Ra2FeNbO6 (radium iron niobium oxide) (R-3m, no. 166), neutral O vacancy, O-rich conditions
functional: DFT-r2SCAN
formation enthalpy: 3.8 eV

rock-salt europous oxide
functional: DFT-r2SCAN
formation enthalpy: -3.0 eV/atom
measured: formation enthalpy = -141.3 kcal/mol, or -3.064 eV/atom (oxygen bomb calorimetry)

tripotassium orthovanadate (Pnma, no. 62)
functional: DFT-r2SCAN
ion-clamped dielectric constant (r²SCAN): 2.62

CsAcOs4P4 (P4/mmm), (001) surface
functional: DFT-PBE
work function: 1.1 eV

HgAl2O(BO3)2 (R32, no. 155)
functional: r2SCAN with spin-orbit coupling
r2SCAN spin splitting at the valence band maximum: 4 meV
valence-band-edge Rashba constant calculated with r²SCAN: 0.09 eV Å
conduction-band-edge spin splitting calculated with r²SCAN: 0.000 meV
r2SCAN Rashba coefficient α_R at the CBM: 0.00 eV Å
r2SCAN VBM valley splitting: 0.000 meV

ordered Sr0.25Ca0.75O (Cmmm, no. 65)
functional: r2SCAN+rVV10
mean atomic volume: 14 Å³ per atom

Zr2SnC MAX phase (P63/mmc)
functional: DFT-r2SCAN
calculated density: 7.19 g/cm3
decomposition energy (negative if stable): -17 meV/atom
E_coh: 6.44 eV/atom
density of states at the Fermi level: 0.39 per eV per atom
measured: density = 7.16 g/cm³

InP (thickness 0.5 µm, doping 1e16 cm⁻³)
functional: diode avalanche simulation with ionisation coefficients from HSE06-matched PBE bands and PBE phonons
voltage at breakdown: 26.3 V

CaRhGe (Pnma)
functional: DFT-r2SCAN
calculated density: 6.33 g/cm3
decomposition energy (negative if stable): 28 meV/atom
E_coh: 4.60 eV/atom
density of states at the Fermi level: 0.46 per eV per atom

LaCd3P3 (lanthanum cadmium phosphide) (P63/mmc, no. 194)
functional: r2SCAN+rVV10
mean atomic volume: 24 Å³ per atom

1% compressively strained H–Si5–H film with a sheet electron concentration of 1.5 × 10¹³ cm⁻²
functional: VASP (PBE, rigid bands)
Stark-induced change in the band gap: -49 meV

ATO-type SiO2 at 264 K and 3.5 bar, Kr alone
functional: VASP (rev-vdW-DF2)
activation barrier for diffusion in the crystal: 0.232 RT
log10 of the Henry's law constant in mmol/(g bar): 1.28

RhPdGe2 (rhodium palladium germanide) (P21/c, no. 14)
functional: DFT-r2SCAN
formation enthalpy: -0.5 eV/atom

kieserite-type MgSeO4·H2O (C2/c, no. 15)
functional: DFT-PBEsol
calculated density: 3.18 g/cm3

PrCd3P3 (praseodymium cadmium phosphide) (P63/mmc, no. 194)
functional: DFT-r2SCAN
formation enthalpy: -0.6 eV/atom

Pt5Ga intermetallic (P-62m, no. 189)
functional: DFT-r2SCAN
total magnetic moment per atom: 0.0 Bohr magnetons per atom

Li2PbCl6 (lithium lead chloride) (R-3, no. 148)
functional: r2SCAN+rVV10
total magnetic moment per atom: 0.0 Bohr magnetons per atom

In2O3: In2O3 with 1 N and 2 Sn added, and 2 In removed, in charge state +1, structure e17b5b
functional: our DFT code (PBEsol)
E − E_initial: -0.22 eV

Cs3Sc2Br9 (P63/mmc)
functional: r2SCAN+rVV10
stabilisation energy of the self-trapped hole relative to the delocalised hole: 0.60 eV
position of the hole polaron level relative to the valence band edge: 2.00 eV

HfO2: polar orthorhombic HfO2 with 1 F, 1 Si and 1 H added, and 1 Hf removed, in charge state +2, structure 0478b2
functional: our DFT code (PBEsol)
E − E_initial: -0.92 eV

C in Si(001) under −2.5% strain exposed to Sb at Δμ_Sb = −0.48 eV
functional: our DFT code (r2SCAN)
surface free energy: 0.866 J/m^2
threshold chemical potential for clearing: -1.01 eV
average surface stress f: -0.587 N/m
chemical-potential margin to the nearest phase boundary: 0.53 eV
energy of segregation: 0.331 eV

Bi2Mg3Cl12 (bismuth magnesium chloride) (P312, no. 149), Li substituting for Mg
functional: the study of a defect (r2SCAN+rVV10, against HSE06's band edges, with one trapped carrier's self-interaction removed)
E_form (mid-gap Fermi level, growth conditions favoring the defect): -0.06 eV

Na-doped SnS (10^18.46 cm⁻³) grown at 340 °C with an anion share of 1
functional: HSE (33% exact exchange) defect energies in mass action
remark: in holes, at the solubility limit
log₁₀ of the upper limit on doping in cm⁻³: 19.20

Be3HCO3(OH) (Pm)
functional: DD-r2SCANH
excess of the smallest direct bandgap over the fundamental bandgap at the DD-r2SCANH level: 0.00 eV

BaCuBi intermetallic (P63/mmc, no. 194), (10-12)-oriented surface
functional: DFT-r2SCAN
r2SCAN NH3(g) dissociative chemisorption barrier: 0.41 eV
E_a(NH3* dissociation, r2SCAN): 1.12 eV
r2SCAN transition-state energy for NH3 dissociation: 0.41 eV
r²SCAN adsorption energy E_ads of molecularly adsorbed NH3: -0.72 eV
dissociative chemisorption energy of NH3 with fragments on neighbouring sites at the r²SCAN level: -0.52 eV

NiGa2 intermetallic (P4/mmm, no. 123)
functional: DFT-r2SCAN
mean atomic volume: 15 Å³ per atom

TlBaPbF5 (thallium barium lead fluoride) (Ama2, no. 40)
functional: DFT-r2SCAN
calculated density: 6.35 g/cm3
decomposition energy (negative if stable): 39 meV/atom
E_coh: 4.38 eV/atom

strained Ga3InAs4 with ε = −1.2%
functional: VASP (HSE06, coarse mesh)
bimolecular recombination coefficient B: 1.13 10⁻¹⁰ cm³/s
log10 of the direct Auger recombination coefficient for electrons: -29.12 cm⁶/s
log10 of the direct hhe Auger coefficient: -28.82 cm⁶/s
energy of the lowest X or L valley above the Γ valley: 0.464 eV

PtTh2N2 (platinum thorium nitride) (P-3m1, no. 164)
functional: DFT-r2SCAN
mean atomic volume: 20 Å³ per atom

La2Ir3Al (R-3m)
functional: DFT-PBE
formation enthalpy: -0.8 eV/atom

HgBeO2 (P42/mmc)
functional: DFT-HSE06
theoretical minimum direct band gap: 2.01 eV

KHgSnF7 (P-31c)
functional: DFT-r2SCAN
formation enthalpy: -2.5 eV/atom